MACE-MPA-0+D3(BJ) (machine-learned potential) gives InScS2 [R-3m] (-1.5% biaxial strain in the (0001) plane) a strain-induced change in total energy of 3.494 meV per atom and a ⟨σ_∥⟩ (tension positive) of -1.811 GPa.